{"formula": "SnAuAg", "sg": "I4mm", "case": "(100)-oriented surface, 7.3 Å film", "xc": "revPBE", "remark": "doubtful", "DOS within ~0.2 eV of EF [states/eV per atom]": 0.352}
{"formula": "bcc Fe", "sg": "Im-3m", "case": "(110) surface, 4.0 Å film", "xc": "BLYP", "DOS within ~0.2 eV of EF [states/eV per atom]": 1.271, "electron spin polarization in an energy window around EF [%]": -70.14, "maximum atom-resolved spin moment [μ_B]": 2.731}
{"formula": "Mo2MnMgN4", "sg": "P-3m1", "xc": "DFT (r2SCAN)", "DOS within ~0.2 eV of EF [states/eV per atom]": 0.248, "electron spin polarization in an energy window around EF [%]": -22.03, "maximum atom-resolved spin moment [μ_B]": 2.701}
{"formula": "Sn8CuAu", "sg": "C222", "case": "(010)-oriented surface, 11.8 Å film", "xc": "DFT (PBE)", "remark": "doubtful", "DOS within ~0.2 eV of EF [states/eV per atom]": 0.521}
{"formula": "CoNiO2", "sg": "R-3m", "case": "(11-20)-oriented surface, 7.0 Å film", "xc": "DFT (PBE)", "DOS within ~0.2 eV of EF [states/eV per atom]": 0.698}
{"formula": "Mo3Nb2", "sg": "C2/m", "case": "(110)-oriented surface, 12.7 Å film", "xc": "DFT (PBEsol)", "DOS within ~0.2 eV of EF [states/eV per atom]": 0.785}
{"formula": "ordered Zr0.5Ti0.5Te2", "sg": "P2/m", "xc": "PBE+D3(BJ)", "DOS within ~0.2 eV of EF [states/eV per atom]": 0.379}
{"formula": "L12 Pd3Au", "sg": "Pm-3m", "case": "(111) surface, 4.5 Å film", "xc": "DFT (PBEsol)", "DOS within ~0.2 eV of EF [states/eV per atom]": 1.648}
{"formula": "Ga", "sg": "Cmce", "xc": "MS2", "DOS within ~0.2 eV of EF [states/eV per atom]": 0.217}
{"formula": "PbNa", "sg": "P4/mmm", "case": "(110)-oriented surface, 9.5 Å film", "xc": "DFT (PBE)", "DOS within ~0.2 eV of EF [states/eV per atom]": 0.617}
{"formula": "Au", "sg": "Fm-3m", "case": "(001)-oriented surface, 12.4 Å film", "xc": "DFT (PBE)", "DOS within ~0.2 eV of EF [states/eV per atom]": 0.272}
{"formula": "ordered PtGe0.5Si0.5", "sg": "Pmn21", "xc": "rev-vdW-DF2", "DOS within ~0.2 eV of EF [states/eV per atom]": 0.251}
{"formula": "epsilon-Ti2N", "sg": "P42/mnm", "case": "(001) surface, 4.5 Å film", "xc": "DFT (PBE)", "DOS within ~0.2 eV of EF [states/eV per atom]": 1.059}
{"formula": "ReMoS4", "sg": "Cc", "case": "ultrathin sheet, 2 layers", "xc": "r2SCAN+D3(BJ)", "DOS within ~0.2 eV of EF [states/eV per atom]": 0.576}
{"formula": "Heusler LiPd2Ga", "sg": "Fm-3m", "case": "(110) surface, 8.4 Å film", "xc": "DFT (PBEsol)", "DOS within ~0.2 eV of EF [states/eV per atom]": 0.437}
{"formula": "ZrCs2PAs", "sg": "Immm", "case": "(010)-oriented surface, 10.7 Å film", "xc": "DFT (PBE)", "DOS within ~0.2 eV of EF [states/eV per atom]": 0.900}